First-principles data

Crystal	Space group	Case	Functional	Remark	Result
rhombohedral BiCsSTe	R3m	-	PET-OMat-S (machine-learned potential)	-	mean atomic volume 36.5 Å3/atom
orthorhombic CuO2Sr	-	tungsten dopant on a copper site (WCu), x_W = 12.5%	r²SCAN	-	lattice parameter along the a axis 3.623 Å; lattice constant b 16.11 Å; c lattice constant 4.052 Å; mean dopant–neighbour distance over the 4 closest atoms 1.875 Å; per-atom volume change ΔV/V0 3.723 %
monoclinic Al3Nb2 (100) surface	C2/m	thickness t = 10.4 Å	optB86b-vdW	-	density of electronic states g(E) within roughly 0.2 eV on either side of the Fermi level 0.552 states/eV per atom
monoclinic CaO8Ti2W (100) surface	C2/m	thickness t = 3.5 Å	MGGAC	-	ionization potential (IP) 5.70 eV
Rh2O3	Pbcn	(100) surface, 7.2 Å film	r2SCAN+SOC	-	E_vac − E_CBM 4.01 eV
Ga3InSSe3	-	two-dimensional crystal	HSE06	doubtful	ionization potential (IP) 6.50 eV
monoclinic Hf3Ir6Sc4Ti	Cm	-	r²SCAN	-	ρ 12.21 g/cm3; avg. NN distance rNN 2.727 Å; lattice parameter along the a axis 15.12 Å; lattice constant b 4.497 Å; c lattice constant 7.784 Å; lattice angle β of the conventional cell 99.89 deg
tetragonal AgScY2 (110) surface	P4/mmm	thickness t = 7.4 Å	r2SCAN+rVV10	-	surface energy per unit area 1.13 J/m2